Calculated properties

Calculations on BaPb2TeSe2 in P-3m1, No. 164 with r²SCAN yield an electronic part of the relative permittivity at the r²SCAN level of 10.43.
With r²SCAN, we obtain for As6S5 in P1, No. 1 an electronic part of the relative permittivity at the r²SCAN level of 6.21.
With r²SCAN, we obtain for Al2(CO3)3 in P63/m an electronic part of the relative permittivity at the r²SCAN level of 2.26.
With r²SCAN, we obtain for Sr7Al4O12Te in P4/mmm, No. 123 an electronic part of the relative permittivity at the r²SCAN level of 3.90.
Calculations on Ba2CO4 in Pnma, No. 62 with r²SCAN yield an electronic part of the relative permittivity at the r²SCAN level of 3.56.
Calculations on ordered Ba0.5Sr0.5Mg2N2 in P-3m1, No. 164 with r²SCAN yield an electronic part of the relative permittivity at the r²SCAN level of 5.82.
With r²SCAN, we obtain for ZrOSe in P213 an electronic part of the relative permittivity at the r²SCAN level of 8.25.
With r²SCAN, we obtain for OsC2O2I2 in P-1 an electronic part of the relative permittivity at the r²SCAN level of 4.07.